At the DFT (PBEsol) level, the band of the B-B stretch of BH2 bonded to B (mixed with the skeletal bend at Si bonded to B and three Si; one mode per cell) at the reacting site after the step Si-H* + B2H6 → Si-B2H5* + H2 on H-terminated Si(100)-(2×1) (one H per dimer atom) (1.2 nm² cell) (remark: the product may have lower forms) shows an average length of the stretching bonds of 1.751 Å.